Simulation summary

[r2SCAN, initial state alone] monoclinic In₂HSe₃I (space group Cm, no. 8), element: Se: site-averaged Se 3d5/2 BE (initial-state approximation) = 53.19 eV, largest initial-state Se 3d5/2 core-level shift between any two sites = 1.63 eV